DFT results

AsCl3F6S [P212121] | r2SCAN+rVV10 | energy separation between the two highest valence bands 0.00 eV
C6H12PN3S [R3m] | r2SCAN+rVV10 | energy separation between the two highest valence bands 0.00 eV
F6Fr2KY [Fm-3m] | DFT-r2SCAN | energy separation between the two highest valence bands 0.00 eV
MoB2O6 [C2] | DFT-r2SCAN | energy separation between the two highest valence bands 0.26 eV
Cs3Nd2TbTe6 [C2/m] | r2SCAN+rVV10 | energy separation between the two highest valence bands 0.00 eV
keatite (SiO2) [P43212] | DFT-r2SCAN | energy separation between the two highest valence bands 0.00 eV
SrPrCuSe3 [Pnma] | r2SCAN+rVV10 | energy separation between the two highest valence bands 0.00 eV
NbO6TaZn [P21212] | DFT-r2SCAN | energy separation between the two highest valence bands 0.00 eV
ScBr3 [R-3] | r2SCAN+rVV10 | energy separation between the two highest valence bands 0.00 eV
Cl4K2Zn [Pna21] | r2SCAN+rVV10 | energy separation between the two highest valence bands 0.00 eV
Nb3Ni5Sb5 [C2] | DFT-r2SCAN | energy separation between the two highest valence bands 0.25 eV
SnGeTe2 [R-3m] | r2SCAN+rVV10 | energy separation between the two highest valence bands 1.76 eV
C3KN5O4 [P21/c] | DFT-r2SCAN | energy separation between the two highest valence bands 0.00 eV
Br6CsLi2Tl [P1] | r2SCAN+rVV10 | energy separation between the two highest valence bands 0.04 eV
Cs2Ga3(As3O10)(AsO4)2 [C2/c] | DFT-r2SCAN | energy separation between the two highest valence bands 0.00 eV
Ba2H3I [P-3m1] | DFT-r2SCAN | energy separation between the two highest valence bands 2.10 eV